First-principles data

HSE06 gives Hf2S [P-3m1, no. 164] an electronic density of states near the Fermi level (within about 0.2 eV) of 0.189 states/eV per atom and a mean Fermi velocity ⟨v_F⟩ of 6.937 10⁵ m/s. r2SCAN+SOC gives CaLuSe2 [R-3m, no. 166] an electronic density of states near the Fermi level (within about 0.2 eV) of 0.340 states/eV per atom and a mean Fermi velocity ⟨v_F⟩ of 6.739 10⁵ m/s. LDA+SOC predicts that MgZrPd2 [P4/mmm, no. 123] has an electronic density of states near the Fermi level (within about 0.2 eV) of 0.747 states/eV per atom and a mean Fermi velocity ⟨v_F⟩ of 4.036 10⁵ m/s. LDA gives TiPtGe [P63mc] an electronic density of states near the Fermi level (within about 0.2 eV) of 0.335 states/eV per atom.